{"compound": "GaAlSe3", "space_group": "Cmc21", "system": "-1% uniaxial deformation along [001]", "method": "PET-OMat-S+D3(BJ) (machine-learned potential)", "elastic strain energy [meV atom⁻¹]": 0.792, "uniaxial stress (+ tensile, − compressive) [GPa]": -1.090}
{"compound": "ordered Cd0.2Zn0.8O", "space_group": "Immm", "system": "+4.5% uniaxial deformation along [010]", "method": "PBEsol", "elastic strain energy [meV atom⁻¹]": 7.507, "uniaxial stress (+ tensile, − compressive) [GPa]": 4.953}